When a B-for-Hf substitution in monoclinic hafnium oxide (total spin moment of 1 μB in the 0 charge state and 0 μB in the -1 charge state) is calculated with HISS (remark: it has rearranged away from the named sites; the host also self-traps holes; such barriers missed their lab check, and real ones can be far lower), the classical hole capture barrier at charge -1 from the configuration coordinate diagram is 0.00 eV and the Marcus activation energy for hole capture by the defect in charge state -1 is 0.00 eV.